Computed values

crystal  system  method  remark  result
gas-phase silylation Cu(Me-amd) + SiH4 → Cu(SiH3) + HMe-amd  HMe-amd: N,N'-dimethylacetamidine, Me-amd: N,N'-dimethylacetamidinate  transition-state theory with Eckart tunneling on ωB97M-V//ωB97X-D3(BJ)  not checked against measurements; overstated, as the saddle lies below the reactants; the pair may be trapped as a complex  log10(k_∞/k_coll) at 100 °C -3.9; log10(k_∞/k_coll) at 200 °C -4.0; log10(k_∞/k_coll) at 300 °C -4.0; log10(k_∞/k_coll) at 400 °C -4.1
clean Mo(110) surface  reaction MoOCl4 → MoOCl3* + Cl* at a full inhibitor layer of (dimethylamino)trimethylsilane (bound by SiMe3(NMe2) → SiC5H14N* + ½ H2; 2.0 per nm²), less one molecule per cell,, 1.54 nm² surface unit cell, gas-phase pressure of 10 Pa  transition-state theory on optB88-vdW//r2SCAN+rVV10  not checked against measurements; an upper limit; with estimated vibrations  log10 of the reaction probability per surface collision at 400 °C 0.0
gas-phase reaction Hf(MeCp)2(CH3)2 + Si(NH2)4 → Hf(NHSi(NH2)3)(MeCp)2(CH3) + CH4  second reactant: a molecular model of an amino group; surface modeled: silicon nitride  transition-state theory with Eckart tunneling on ωB97M-V//ωB97X-D3(BJ)  not checked against measurements  log10(k_∞/k_coll) at 100 °C -15.9; log10(k_∞/k_coll) at 200 °C -14.3; log10(k_∞/k_coll) at 300 °C -13.1; log10(k_∞/k_coll) at 400 °C -12.3
the gas-phase oxidative addition Pt(CH3)2(cod) + SiH2Cl2 → PtH(SiHCl2)(CH3)2(cod)  cod: 1,5-cyclooctadiene  transition-state theory with Eckart tunneling on ωB97M-V//ωB97X-D3(BJ)  this method missed its lab check on rates; may be far slower at low pressure  log10(k_∞/k_coll) at 100 °C -13.1; log10(k_∞/k_coll) at 200 °C -11.8; log10(k_∞/k_coll) at 300 °C -10.9; log10(k_∞/k_coll) at 400 °C -10.2
addition WOF₄(g) + BH₃(g) → WH(BH₂O)F₄(g)  -  transition-state theory with Eckart tunneling on ωB97M-V//ωB97X-D3(BJ)  not checked against measurements; overstated, as the saddle lies below the reactants; may be far slower at low pressure  log10(k_∞/k_coll) at 100 °C -4.2; log10(k_∞/k_coll) at 200 °C -4.1; log10(k_∞/k_coll) at 300 °C -4.1; log10(k_∞/k_coll) at 400 °C -4.0
gas-phase formation of InHF₂ and BH₂F from InF₃ and BH₃ via ligand exchange  -  transition-state theory with Eckart tunneling on ωB97M-V//ωB97X-D3(BJ)  not checked against measurements; in ωB97M-V at 300 °C it's limited by collisions, so only an upper bound; overstated, as the saddle lies below the reactants  log10(k_∞/k_coll) at 100 °C 0.0; log10(k_∞/k_coll) at 200 °C 0.0; log10(k_∞/k_coll) at 300 °C 0.0; log10(k_∞/k_coll) at 400 °C 0.0
gas-phase ligand exchange Mo(CH2CHCH2)Cp(CO)2 + Si2H6 → MoHCp(CO)2 + CH2CHCH2SiH2SiH3  -  transition-state theory with Eckart tunneling on ωB97M-V//ωB97X-D3(BJ)  not checked against measurements  log10(k_∞/k_coll) at 100 °C -28.4; log10(k_∞/k_coll) at 200 °C -23.6; log10(k_∞/k_coll) at 300 °C -20.5; log10(k_∞/k_coll) at 400 °C -18.3
gas-phase reaction Hf(CH3)2Cp2 + SiH3OH → Hf(OSiH3)(CH3)2Cp + CpH  second reactant: a molecular model of a lone silanol, in its smallest model; surface modeled: silica  transition-state theory with Eckart tunneling on ωB97M-V//ωB97X-D3(BJ)  not checked against measurements; part of the path wasn't followed, so the barrier may be higher  log10(k_∞/k_coll) at 100 °C -15.2; log10(k_∞/k_coll) at 200 °C -13.3; log10(k_∞/k_coll) at 300 °C -12.0; log10(k_∞/k_coll) at 400 °C -11.0
clean W(110) surface  reaction Hf(NO3)4 → HfN4O12* (with its ring open) at a full inhibitor layer of butanethiol (bound by BuSH → C4H9* + S* + ½ H2; 2.7 per nm²), 1.48 nm² surface unit cell, gas-phase pressure of 10 Pa  transition-state theory on r2SCAN+rVV10  not checked against measurements; an upper limit; with estimated vibrations  log10 of the reaction probability per surface collision at 250 °C 0.0
formation of IrH(OH)Cl(CO)₃ from IrCl(CO)₃ and H₂O by gas-phase oxidative addition  -  transition-state theory with Eckart tunneling on ωB97M-V//ωB97X-D3(BJ)  this method missed its lab check on rates; may be far slower at low pressure  log10(k_∞/k_coll) at 100 °C -29.5; log10(k_∞/k_coll) at 200 °C -24.2; log10(k_∞/k_coll) at 300 °C -20.8; log10(k_∞/k_coll) at 400 °C -18.3
gas-phase protolysis Rh(C2H4)2(acac) + HCOOH → Rh(C2H4)2(HCOO) + Hacac  Hacac: acetylacetone (enol), acac: acetylacetonate  transition-state theory with Eckart tunneling on ωB97M-V//ωB97X-D3(BJ)  this method missed its lab check on rates  log10(k_∞/k_coll) at 100 °C -5.1; log10(k_∞/k_coll) at 200 °C -4.9; log10(k_∞/k_coll) at 300 °C -4.9; log10(k_∞/k_coll) at 400 °C -5.0
gas-phase reaction Si(CH3)3(NHSi(CH3)3) + HOSiH2OSiH2OH → Si(CH3)3(OSiH2OSiH2OH) + Si(CH3)3(NH2)  path: proton relay through the neighboring OH; second reactant: a molecular model of a pair of neighbouring silanols; surface modeled: silica  transition-state theory with Eckart tunneling on ωB97M-V//ωB97X-D3(BJ)  not checked against measurements; the direct proton transfer may be lower; part of the path wasn't followed, so the barrier may be higher  log10(k_∞/k_coll) at 100 °C -17.5; log10(k_∞/k_coll) at 200 °C -15.7; log10(k_∞/k_coll) at 300 °C -14.5; log10(k_∞/k_coll) at 400 °C -13.7
a-Si₃N₄ slab terminated by NH₂ (4.3 nm⁻²) and NH (4.3 nm⁻²)  reaction N-H* + Si2Cl6 → N-Si(SiCl3)Cl2* + HCl, 1.16 nm² surface unit cell, gas-phase pressure of 10 Pa  transition-state theory on r2SCAN+rVV10  this method missed its lab check on sticking probabilities; its edge-sharing tetrahedra may be unusually reactive; one patch of a glass that a learned potential made; the slab has a lower form  log10 of the reaction probability per surface collision at 250 °C -1.7
the gas-phase abstraction NbCl5 + CH3 → NbCl4 + CH3Cl  -  transition-state theory with Eckart tunneling on ωB97M-V//ωB97X-D3(BJ)  not checked against measurements  log10(k_∞/k_coll) at 100 °C -6.5; log10(k_∞/k_coll) at 200 °C -5.8; log10(k_∞/k_coll) at 300 °C -5.4; log10(k_∞/k_coll) at 400 °C -5.1
clean TiN(100)  reaction MoOF4 → MoOF3* + F* at a full inhibitor layer of aniline (bound by aniline → C6H6N* + ½ H2; 4.5 per nm²), 1.78 nm² surface unit cell, gas-phase pressure of 10 Pa  transition-state theory on r2SCAN+rVV10  not checked against measurements; from a constrained structure, not a true saddle; the inhibitors move aside, over an unknown barrier; the top may be a constrained point on the way into the layer; with estimated vibrations  log10 of the reaction probability per surface collision at 400 °C -7.9
gas-phase reaction RuCp2 + Si(CH3)(OSiH3)3 → Ru(CH3)Cp + Si(OSiH3)3(cyclo[CHCHCHCHCH])  second reactant: a molecular model of a methyl; surface modeled: a low-k organosilicate  transition-state theory with Eckart tunneling on ωB97M-V//ωB97X-D3(BJ)  not checked against measurements; another of the model's groups binds in the highest saddle, which may lie too low; part of the path wasn't followed, so the barrier may be higher  log10(k_∞/k_coll) at 100 °C -53.2; log10(k_∞/k_coll) at 200 °C -43.4; log10(k_∞/k_coll) at 300 °C -36.9; log10(k_∞/k_coll) at 400 °C -32.4
gas-phase oxidative addition WCp2 + CH3OH → WH(CH3O)Cp2  -  transition-state theory with Eckart tunneling on ωB97M-V//ωB97X-D3(BJ)  this method missed its lab check on rates; needs a change of spin, so may be far slower; may be far slower at low pressure; strong spin-orbit coupling is left out  common logarithm of the limiting high-pressure reaction probability per collision via the singlet route at 100 °C -9.8; common logarithm of the limiting high-pressure reaction probability per collision via the singlet route at 200 °C -9.1; common logarithm of the limiting high-pressure reaction probability per collision via the singlet route at 300 °C -8.6; common logarithm of the limiting high-pressure reaction probability per collision via the singlet route at 400 °C -8.2
protonolysis reaction SiH₂Cl₂(g) + HN(CH₃)₂(g) → SiHCl₂N(CH₃)₂(g) + H₂(g)  -  transition-state theory with Eckart tunneling on ωB97M-V//ωB97X-D3(BJ)  this method missed its lab check on rates  log10(k_∞/k_coll) at 100 °C -20.7; log10(k_∞/k_coll) at 200 °C -17.7; log10(k_∞/k_coll) at 300 °C -15.6; log10(k_∞/k_coll) at 400 °C -14.0
clean Ta(110) surface  reaction HfCl4 → HfCl2* + Cl* + Cl* (in which further bonds part too), 1.23 nm² surface unit cell, gas-phase pressure of 10 Pa  transition-state theory on r2SCAN+rVV10  this method missed its lab check on sticking probabilities; a higher saddle may lie on the way  log10 of the reaction probability per surface collision at 250 °C 0.0
gas-phase formation of AlH(C₂H₅)(CH₃) and Zn(C₂H₅)(CH₃) from AlH(CH₃)₂ and Zn(C₂H₅)₂ via ligand exchange  -  transition-state theory with Eckart tunneling on ωB97M-V//ωB97X-D3(BJ)  not checked against measurements; part of the path wasn't followed, so the barrier may be higher; overstated, as the saddle lies below the reactants; another path may be far faster  log10(k_∞/k_coll) at 100 °C -1.0; log10(k_∞/k_coll) at 200 °C -2.1; log10(k_∞/k_coll) at 300 °C -2.8; log10(k_∞/k_coll) at 400 °C -3.2
a-Al₂O₃ with a surface OH coverage of 7.2 per nm²  reaction [C6H6N]* + MoCl5 → Cl* + [C6H6N]MoCl4 at a full inhibitor layer of aniline (bound by aniline + OH* → C6H6N* + H2O; 4.5 per nm²), 1.11 nm² surface unit cell, gas-phase pressure of 10 Pa  transition-state theory on HSE06-D3(BJ)//r2SCAN+rVV10  not checked against measurements; a higher saddle may lie on the way; from a constrained structure, not a true saddle; one patch of a glass that a learned potential made; the constraint may raise the top; the slab has a lower form; with estimated vibrations  log10 of the reaction probability per surface collision at 400 °C -20.0
a-HfO₂ with a surface OH coverage of 6.7 per nm²  reaction O-H* + MoCl5 → O-MoCl4* + HCl at a full inhibitor layer of butanethiol (bound by BuSH + OH* → C4H9S* + H2O; 3.3 per nm²), less one molecule per cell,, 1.19 nm² surface unit cell, gas-phase pressure of 10 Pa  transition-state theory on optB88-vdW//r2SCAN+rVV10  not checked against measurements; one patch of a glass that a learned potential made; with estimated vibrations  log10 of the reaction probability per surface collision at 400 °C 0.0
hydroxylated monoclinic ZrO₂(1̄11) with 4.5 bridging OH nm⁻²  reaction OH* + BuSH → SBu* + H2O (BuSH = butanethiol), 1.33 nm² surface unit cell, gas-phase pressure of 10 Pa  transition-state theory on rev-vdW-DF2//r2SCAN+rVV10  this method missed its lab check on sticking probabilities; no saddle was found  log10 of the reaction probability per surface collision at 250 °C -1.2
gas-phase metathesis [Pt(acac)2] + AlH₃ → [PtH(acac)] + AlH₂(acac)  acac: acetylacetonate  transition-state theory with Eckart tunneling on ωB97M-V//ωB97X-D3(BJ)  not checked against measurements; a far lower saddle may exist; overstated, as the saddle lies below the reactants  log10(k_∞/k_coll) at 100 °C -1.1; log10(k_∞/k_coll) at 200 °C -1.7; log10(k_∞/k_coll) at 300 °C -2.1; log10(k_∞/k_coll) at 400 °C -2.4